Computed values

At the ωB97X-D3(BJ) level, the gas-phase silylation reaction ScBr$_3$ + SiH$_4$ → Sc(SiH$_3$)Br$_2$ + HBr shows a new Sc–Si bond length in the first product of 2.67 Å, a Mayer bond order between the newly bonded Sc and Si atoms in the first product of 0.94, a Hirshfeld stockholder charge on the first product's scandium atom of 0.58 e, a H–Br internuclear separation for the new bond in the second-listed product of 1.42 Å and a Mayer bond index for the H-Br bond formed in the second product of 0.99.